Computed values

Compound & Symmetry & Functional & Crystallographic density Dx [g/cm^3] & Nearest-neighbor distance averaged over all atoms [Å] & Cell parameter a [Å] & Cell parameter along the b axis [Å] & Unit-cell edge length c [Å] & Average distance d_avg from Ta to the 5 nearest atoms [Å] \\
\hline
Ru4Ta3NbC6 & P1 & r2SCAN & 11.15 & 2.089 & 5.380 & 6.120 & 6.123 & 2.219 \\